Q: What does ωB97X-D3(BJ) give for gaseous GeMe3(tBu) (name: (tert-butyl)trimethylgermane)?
A: The Hirshfeld charge on Ge is 0.39 e, the Hirshfeld charge on each CH3 ligand is -0.10 e and the tBu group charge (Hirshfeld) is -0.08 e.